Computed values

compound & symmetry & system & method & remark & result \\
\hline
an extra F atom in amorphous Hf41Si11N48 & - & in one cell, at the highest saddle of the easiest endless path, with nearby atoms Hf 2.04, Hf 2.20, Hf 2.27, N 2.31 Å away & r²SCAN & a learned potential made the glass; no mode is imaginary here, as the unstable one also moves the host & frequency of the lowest of three localized F vibrations with the host held fixed 169 cm^-1; ν_2 of F (fixed host, ν_1 ≤ ν_2 ≤ ν_3) 361 cm^-1; fluorine vibrational wavenumber in the fixed host (highest of three modes) 561 cm^-1 \\
reaction Ir(C2H4)2(acac)* → Ir(CH3C(O)CC(CH3)O)(C2H4)2* + H* on Ir(211) precovered with 2.2 B per nm² & - & 1.82 nm² cell, acac: acetylacetonate & r2SCAN+rVV10//rev-vdW-DF2 & the same calculation in rev-vdW-DF2 missed its lab check on clean surfaces' barriers; it may split as it lands & energy barrier for the surface reaction from the adsorbed initial state 0.56 eV \\
Au(001)/PbTiO₃(001)/SrRuO₃(001) capacitor, listed top to bottom, with SrO-ended SrRuO₃ and tetragonal P4mm PbTiO₃, in short circuit & - & 17 cation planes ending in TiO₂, cubic perovskite SrRuO₃ and fcc Au electrodes coherently matched to the film, abrupt single-domain model, P pointing from the top interface toward the bottom & LDA on r2SCAN+rVV10 geometries & the same calculation in HSE06 missed its lab check; the top electrode is strained by up to 5.7%; sensitive to the k-mesh; carriers spilled into the film in r2SCAN+rVV10, so barriers and fields reflect a pinned band edge, not the interface & electron injection barrier at the electrode from which the polarization points away 0.73 eV; n-type SBH (polarization into the interface) -0.33 eV; Schottky barrier for holes Φ_Bp (P away from the contact) 0.83 eV; hole barrier height for polarization directed toward the interface 1.89 eV \\
bare 4H-SiC(11-20) & - & recoil ejection of C from the surface, kick along the outward normal to the C atom, which has 4 C-Si bonds to the surface and lies 1.56 Å below the highest atom, 1.07 nm² cell at 0 K, one trajectory after a recoil of 17.77 eV & r2SCAN molecular dynamics & - & magnetization integrated over the atomic spheres of the C at 3.26 fs 0.00 μ_B; magnetization integrated over the atomic spheres of the C at 6.99 fs 0.00 μ_B; magnetization integrated over the atomic spheres of the C at 11.15 fs 0.00 μ_B; magnetization integrated over the atomic spheres of the C at 16.76 fs 0.00 μ_B; magnetization integrated over the atomic spheres of the C at 23.16 fs 0.50 μ_B; magnetization integrated over the atomic spheres of the C at 29.9 fs 0.64 μ_B \\
In-Ga-Zn oxide (amorphous, 2:1:3 metal atomic ratio) & - & Zn atom (bonded to 3 O; to 4 O without the defect; 2.70 Å from the defect) at interstitial H (charge -1; as a hydroxyl; nearest metals Zn at 2.5 Å, Ga at 2.7 Å, Zn at 2.7 Å, In at 2.9 Å and In at 2.9 Å) & HSE06 on r2SCAN geometries & such values missed their lab check; a learned potential made the glass; it may ionize in a larger cell; metals trap two of the electrons, and in HSE06 such forms are almost never as stable as charge +1; includes a lasting rearrangement of the glass & nuclear quadrupole coupling constant C_Q of ⁶⁷Zn -23.0 MHz \\
intermediate in the aqueous oxidation of the Si-H bond of SiH2(OH)-H by H2O2 & - & 3 further explicit waters, etchant at 1 mol/L, multistep oxidation; at this point: adduct & ωB97M-V/SMD//B3LYP-D4 & - & Wiberg bond index (WBI) for the Si-H bond to the departing group 0.88; charge of the central Si in Knizia's intrinsic atomic orbital scheme 1.01 e; net atomic charge of the leaving H from IAO population analysis -0.24 e \\
diamond-cubic Ge & Fd-3m & Ga on Ge's site next to S on Ge's site, at the measured lattice, charge 0, spin 1/2, about C3v symmetry, nucleus: Ge with 4 Ge at 2.45 to 2.46 Å, 2.45 Å from the atom with the most spin, mean of 6 alike & HSE & the cell is far too small for this state; sensitive to the k-mesh & local spin population from Voronoi analysis 0.016 electrons; atomic s spin population ρ_s (PAW sphere) 0.002 electrons; l = 1 component of the spin population in the atom's PAW sphere 0.002 electrons; d-orbital spin population in the atom's PAW sphere 0.002 electrons \\
a free-standing (101) film of 8 cation layers cut from polar orthorhombic (Pca21) Hf0.5Zr0.5O2 & - & polar axis c, Hf and Zr in alternate planes, with 3 HF taken up on each face per 37 Å² cell & r2SCAN+rVV10 & the same calculation in HSE06 missed its lab check; it may have no barrier to the lower form; sensitive to the arrangement of H; only metastable; the k-mesh can miss a band edge & ionisation energy from the bulk band edge (polarisation's positive face) 5.99 eV; ionisation potential from the bulk valence band maximum at the negatively polarised face 8.47 eV \\
perovskite modification of PbTiO₃ & - & (110) layer, -2% equibiaxial strain, Pm space group, pc axes a ≤ b & PBEsol on r2SCAN+rVV10 geometries & this method missed its lab check & a-axis high-frequency permittivity ε_∞ 7.63; electronic dielectric constant ε_∞ along b 7.17; ε_∞ along c 7.61 \\
In-Ga-Zn oxide (amorphous, 1:1:4 metal atomic ratio) & - & O atom (bonded to 1 Ga and 3 Zn; to 1 Ga and 2 Zn without the defect; 2.41 Å from the defect) at an O vacancy with one H 3.4 Å away (charge -1; as H on metal; the missing O was bonded to 1 Ga and 2 Zn; the metals nearest to the vacant site are Zn at 1.6 Å, Zn at 1.7 Å, Zn at 2.1 Å, Zn at 2.2 Å and Zn at 3.3 Å) & HSE06 on r2SCAN geometries & such values missed their lab check; a learned potential made the glass; it may ionize in a larger cell; metals trap two of the electrons, and in HSE06 such forms are almost never as stable as charge +1; includes a lasting rearrangement of the glass & NQCC C_Q for ¹⁷O 2.14 MHz \\
amorphous In-Ga-Zn oxide (In:Ga:Zn = 4:2:3) & - & Ga atom (neighbours O at 1.82, 1.91 and 1.95 Å; H at 1.57 Å; nearest metal Zn at 2.97 Å; 1.57 Å from the defect) at an O vacancy with one H 2.7 Å away (charge -1; as H on metal; the missing O was bonded to 1 In, 1 Ga and 1 Zn; the metals nearest to the vacant site are Zn at 1.8 Å, In at 1.8 Å, In at 2.8 Å, In at 2.9 Å and Ga at 3.1 Å) & HSE06 on r2SCAN geometries & such values missed their lab check; a learned potential made the glass; metals trap two of the electrons, and in HSE06 such forms are almost never as stable as charge +1 & nuclear quadrupole coupling constant C_Q of ⁷¹Ga -25.0 MHz; electric field gradient asymmetry parameter 0.80 \\
beryllium- and antimony-doped TiO₂ anatase (1 Be and 2 Sb in place of titanium in 16 formula units) & - & lowest-energy configuration found, zero stress, space group P1, axes of the ideal anatase cell with a ≤ b & DFT-LDA & not checked against measurements; the cell is polar, so this may be a frozen ferroelectric's response; includes local shifts around the defects & ionic polarisation (point-charge model, formal valences) 7.7 μC cm⁻² \\
gaseous P(SiH3)3 & - & name: tris(silyl)phosphine & G0W0@ωB97X-D3(BJ)//ωB97X-D3(BJ) & not checked against measurements & binding energy of the occupied level numbered 8 from the HOMO, degenerate sets counted once 20.6 eV \\
bare In₀.₅Ga₀.₅As (110) substrate & - & surface In atom (bonded to 3 As, and to N of the adsorbate; 0.4 Å below the adsorbate-free surface's top heavy atom) beside intact adsorbed SiMe3(NMe2), adsorption density 0.69 nm⁻² & PBEsol ΔSCF on r2SCAN+rVV10 geometries & its lab check passed, but had no case like this; the alloy is an ordered stand-in; its calibration, in a metal, may not carry over & In 3d5/2 BE (vs. E_vac of the adsorbate-free surface, one-point calibration to experiment) 449.01 eV \\
H interstitial in 3:1:2 (In:Al:Zn) amorphous In-Al-Zn oxide & - & - & HSE & a learned potential made the glass; not checked against measurements & standard deviation over sites of the lowest single-hop barrier for proton transfer to another O, charge +1 0.32 eV \\
polar orthorhombic ZrO₂ (space group 29) with cation-site Ga at 6.25% and compensating O vacancies on 1.56% of the O sublattice & - & (111) film with ε_xx = ε_yy = +2% in the film plane, one Zr₃₀Ga₂O₆₃ SQS supercell, homogeneous reversal via space group Pbcm, O atoms traversing the cation planes & r2SCAN+rVV10 & - & volume per cation site at the transition state 34.10 Å^3; theoretical E_g (at the transition state) 3.89 eV \\